Computed values

crystal  space group  case  theory  remark  result
OCH<sub>3</sub>-terminated α-cristobalite SiO<sub>2</sub>(101) (4.9 OCH<sub>3</sub>/nm²)  -  N atom (in C2H6N; bonded to 2 C, and to C of the surface) of reacted SiMe3(NMe2) (split into C3H9Si (on O) and C3H9N (with CH3 from the slab, with no bond to the surface)), adsorption density 0.61 nm⁻²  PBEsol ΔSCF on r²SCAN+rVV10 geometries  not checked against measurements; other products may be lower  N 1s core-electron binding energy (CEBE) relative to that of N with 2 C and one Si as bonded neighbours in the free Me3SiNMe2 molecule 0.14 eV
amorphous In<sub>2</sub>O<sub>3</sub>  -  H atom (neighbours In at 1.87 Å (which has 5 O), In at 2.08 Å (3 O), In at 2.38 Å (5 O); nearest O at 2.48 and 2.66 Å) at an O vacancy holding one H (charge -1; as H on metal; the missing O was bonded to 3 In; nearest metals In at 1.7 Å, In at 1.9 Å, In at 2.2 Å, In at 3.3 Å and In at 3.7 Å)  r²SCAN  such values missed their lab check, which had only other elements; a learned potential made the glass; the structure isn't a minimum in HSE06; it may ionize in a larger cell; metals trap two of the electrons, and in HSE06 such forms are almost never as stable as charge +1  ²H quadrupole coupling C_Q (eQV_zz/h) 0.039 MHz; asymmetry parameter of the nuclear quadrupole interaction 0.47
amorphous In-Ga-Zn oxide (In:Ga:Zn = 1:3:6)  -  Ga atom (bonded to 4 O at 1.83 to 1.87 Å) (the higher in coupling of 2 such), defect-free, quenched sample 7  LAK on r²SCAN geometries  such values missed their lab check; a learned potential made the glass  ⁷¹Ga NMR quadrupolar coupling parameter C_Q 10.7 MHz
the reaction Ir(EtCp)(chd)* → Ir(cyclo[CH2CHCHCHCHCH])(EtCp)* + H* on Ir(111) precovered with 5.0 O per nm²  -  1.61 nm² cell, chd: 1,3-cyclohexadiene  harmonic transition-state theory on RPBE//rev-vdW-DF2  an adsorbed state may be short-lived; may be too fast, as any rise to the separated fragments isn't counted; the reactant is unbound in this method, so this means little  base-10 logarithm of the forward reaction rate constant in s⁻¹ at 200 °C 9.2; base-10 logarithm of the forward reaction rate constant in s⁻¹ at 300 °C 9.8; base-10 logarithm of the forward reaction rate constant in s⁻¹ at 400 °C 10.2
amorphous gallium-zinc oxide (2:1 Ga:Zn)  -  Zn atom (bonded to 4 O; 2.47 Å from the defect) at interstitial H (charge +1; as a hydroxyl; nearest metals Ga at 2.3 Å, Zn at 2.5 Å, Zn at 2.5 Å, Ga at 2.9 Å and Ga at 3.1 Å)  LAK on r²SCAN geometries  such values missed their lab check; a learned potential made the glass  ⁶⁷Zn quadrupolar coupling constant C_Q -17.8 MHz
initially bare Ge(100), with buckled dimers (p(2×2)), after adsorbing 6.3 I per nm²  -  reaction HI(g) → I(surface) + 1/2 H2(g), 1.28 nm² cell  rev-vdW-DF2//r²SCAN+rVV10  r2SCAN+rVV10 missed its lab check on metals  ΔE<sub>r</sub> averaged over coverage from 0 to this value -1.36 eV
gas-phase reaction Ru(Me-amd)2(CO)2 → Ru(Me-amd)2(CO) + CO  -  Me-amd: N,N'-dimethylacetamidinato  a collision-limit estimate on CCSD(T)//PBE0-D3(BJ)  not checked against measurements  log10 of an upper bound on the high-pressure rate constant in s⁻¹ at 200 °C -0.8; log10 of an upper bound on the high-pressure rate constant in s⁻¹ at 300 °C 2.5
Si2N2O  Cmc21  Bi on Si's site, charge -2, spin 1/2, about C1 symmetry, nucleus: Bi with 1 O at 2.08 Å and 1 N at 2.24 Å, part of the defect and with the most spin  DD-PBE0 on HSE06 geometries  this charge is never the stable one; the isotropic part lacks core polarization  ²⁰⁹Bi isotropic hyperfine coupling constant A<sub>iso</sub> -1476 MHz; b for ²⁰⁹Bi (A∥ = a + 2b) 802 MHz
θ-alumina  #12  (N<sub>O</sub>–V<sub>Al</sub>) defect complex, charge -1, spin 1/2, on the Al site with 4 O at a mean 1.77 Å and the O site with 3 Al at a mean 1.79 Å, about C1 symmetry, nucleus: Al with 3 O at 1.74 to 1.78 Å and 1 N at 1.89 Å, 1.89 Å from the atom with the most spin  HSE06  this charge is never the stable one; the isotropic part lacks core polarization  isotropic hyperfine parameter a for ²⁷Al -15.8 MHz; b(²⁷Al) = (A<sub>∥</sub> − A<sub>iso</sub>)/2 2.28 MHz
bare monoclinic HfO<sub>2</sub>(-111) slab  -  one impact of a neutral 25 eV C atom, normally incident, aimed 0.80 Å from O at depth 1.2 Å and 1.59 Å from Hf at depth 1.2 Å, substrate temperature 0 K, depths relative to the highest substrate atom, negative above it  r²SCAN molecular dynamics  one trajectory, not a mean  nearest-neighbor distance d<sub>NN</sub> of the projectile at 17.5 fs 0.99 Å; nearest-neighbor distance d<sub>NN</sub> of the projectile at 20.3 fs 1.24 Å; nearest-neighbor distance d<sub>NN</sub> of the projectile at 38.9 fs 1.45 Å; nearest-neighbor distance d<sub>NN</sub> of the projectile at 73 fs 1.83 Å; nearest-neighbor distance d<sub>NN</sub> of the projectile at 109 fs 1.75 Å; nearest-neighbor distance d<sub>NN</sub> of the projectile at 203.5 fs 1.39 Å
zinc-blende gallium arsenide  -  Ag<sub>i</sub> center, charge state +1  r²SCAN  such values missed their lab check, which had only other elements; one k-point can split like atoms by about 0.3 eV  initial-state Ga 2p core-level shift (CLS) in binding energy vs. pristine bulk, mean over 4 atoms 2.6 Å from the defect centre 0.49 eV; initial-state Ga 2p core-level shift (CLS) in binding energy vs. pristine bulk, mean over 5 atoms 4.7 Å from the defect centre 0.19 eV
non-crystalline In–Ga–Zn oxide with [In]:[Ga]:[Zn] = 1:3:2  -  Zn atom (bonded to 5 O; 3.61 Å from the defect) at interstitial H (charge -1; as a hydroxyl; nearest metals Zn at 2.3 Å, Zn at 2.4 Å, Ga at 2.6 Å, In at 2.6 Å and In at 3.0 Å)  LAK on r²SCAN geometries  such values missed their lab check; a learned potential made the glass; metals trap two of the electrons, and in HSE06 such forms are almost never as stable as charge +1; the sign means little, as η is near 1  ⁶⁷Zn quadrupolar coupling constant C_Q 11.0 MHz
a single Co adatom on Al(111) with Mo in a quarter of its top layer  -  -  r²SCAN+rVV10  not checked against measurements; the adatom is metastable, as it's lower once it enters or rearranges the surface; the adatom is partly embedded, or the surface buckles under it; functionals disagree on its spin; the slab's magnetism may be an artefact; the added element's arrangement is assumed  adatom migration barrier for hopping in the most favourable direction 0.440 eV; exchange-mechanism migration barrier of the adatom at the surface 0.360 eV
bare (100)-oriented copper surface  -  F atom (bonded to 2 Cu of the surface; one of 2 alike) of reacted NF3 (split into FN (on Cu) and 2 × F (on Cu)), adsorption density 0.99 nm⁻²  r²SCAN+rVV10  other products may be lower  length of the F-Cu bond to the substrate 1.93 Å; vertical position with respect to the top non-H surface atom prior to adsorption 1.4 Å
3C-silicon carbide  -  (B<sub>Si</sub>–N<sub>C</sub>) defect complex, 3C polytype, charge 0, C3v symmetry, atom: the defect's B, with 3 C as neighbours  r²SCAN  -  maximum eigenvalue of the atom's 3×3 on-site Hessian block (all other atoms frozen) 21.6 eV/Å²; on-site force constant along the intermediate principal axis (all other atoms fixed) 21.5 eV/Å²; minimum principal value of the onsite force-constant tensor Φ<sub>ii</sub> (all other atoms clamped) 10.4 eV/Å²
HfCp2Me2 adsorbed on bare θ-TaN(0001), ending in Ta  -  not dissociated, surface concentration 1.12E14 cm-2  r²SCAN+rVV10  partly dissociated, with a bond stretched by over 18%; the surface is metastable, as it has a lower form; at best metastable, as a reacted form is lower in r2SCAN+rVV10  minimum H-Ta distance between adsorbate H and surface Ta 1.94 Å; largest change in d(Hf–C) from the free to the adsorbed molecule 1.767 Å; largest change in d(C–H) from the free to the adsorbed molecule 0.115 Å